Simulation summary

r2SCAN predicts that V4Zn5 [I4/mmm] has a mean phonon frequency (V) of 218 cm-1 and a mean phonon frequency (Zn) of 153 cm-1.
r2SCAN predicts that uranium oxytetrafluoride (UOF4) [R3m] has a mean phonon frequency (U) of 146 cm-1, a mean phonon frequency (O) of 410 cm-1 and a mean phonon frequency (F) of 266 cm-1.
r2SCAN gives Li7TaO6 [R3] a mean phonon frequency (Li) of 442 cm-1, a mean phonon frequency (Ta) of 172 cm-1 and a mean phonon frequency (O) of 425 cm-1.
r2SCAN+U predicts that CoInTeO6 [P312] has a mean phonon frequency (Co) of 357 cm-1, a mean phonon frequency (In) of 162 cm-1, a mean phonon frequency (Te) of 263 cm-1 and a mean phonon frequency (O) of 501 cm-1.
r2SCAN gives Cu3Au-type VPt3 a mean phonon frequency (V) of 203 cm-1 and a mean phonon frequency (Pt) of 123 cm-1.
r2SCAN+rVV10 gives Cu2InAlTe4 [I-42m] a mean phonon frequency (Cu) of 125 cm-1, a mean phonon frequency (In) of 116 cm-1, a mean phonon frequency (Al) of 279 cm-1 and a mean phonon frequency (Te) of 116 cm-1.
r2SCAN gives Ba2LaNbO6 [R-3] a mean phonon frequency (Ba) of 89 cm-1, a mean phonon frequency (La) of 144 cm-1, a mean phonon frequency (Nb) of 241 cm-1 and a mean phonon frequency (O) of 335 cm-1.
r2SCAN predicts that Ba2NdAlO5 [P21] has a mean phonon frequency (Ba) of 95 cm-1, a mean phonon frequency (Nd) of 143 cm-1, a mean phonon frequency (Al) of 478 cm-1 and a mean phonon frequency (O) of 361 cm-1.
r2SCAN predicts that Ba5Zn2(BO3)4F2 [C2/c] has a mean phonon frequency (Ba) of 100 cm-1, a mean phonon frequency (Zn) of 192 cm-1, a mean phonon frequency (B) of 892 cm-1, a mean phonon frequency (O) of 452 cm-1 and a mean phonon frequency (F) of 230 cm-1.
r2SCAN+rVV10 predicts that orthorhombic cesium lead chloride [Pnma] has a mean phonon frequency (Cs) of 47 cm-1, a mean phonon frequency (Pb) of 70 cm-1 and a mean phonon frequency (Cl) of 113 cm-1.
r2SCAN+rVV10 predicts that monoclinic indium monoselenide has a mean phonon frequency (In) of 112 cm-1 and a mean phonon frequency (Se) of 141 cm-1.
r2SCAN+rVV10 gives alpha-cesium tetraiodocadmate a mean phonon frequency (Cs) of 47 cm-1, a mean phonon frequency (Cd) of 101 cm-1 and a mean phonon frequency (I) of 62 cm-1.